crystal  symmetry  method  result
orthorhombic SrPtGeSi  No. 63  r2SCAN  elastic stiffness constant C44 48.3 GPa; elastic stiffness constant C55 35.2 GPa; elastic stiffness constant C66 45.3 GPa
monoclinic C8H12N2O4S2Zn  No. 4  r2SCAN+rVV10  elastic stiffness constant C44 14.4 GPa; elastic stiffness constant C55 9.4 GPa; elastic stiffness constant C66 9.2 GPa; elastic stiffness constant C15 -1.9 GPa; elastic stiffness constant C25 -1.3 GPa; elastic stiffness constant C35 1.8 GPa
tetragonal Mg5Zn  No. 123  r2SCAN  elastic stiffness constant C11 65.1 GPa; elastic stiffness constant C12 22.9 GPa; elastic stiffness constant C13 41.4 GPa; elastic stiffness constant C33 46.1 GPa; elastic stiffness constant C44 30.3 GPa; elastic stiffness constant C66 22.2 GPa
monoclinic PtO2(O2)  No. 12  r2SCAN+rVV10  elastic stiffness constant C11 208 GPa; elastic stiffness constant C12 56.3 GPa; elastic stiffness constant C13 14.7 GPa; elastic stiffness constant C22 204 GPa; elastic stiffness constant C23 13.5 GPa; elastic stiffness constant C33 26.0 GPa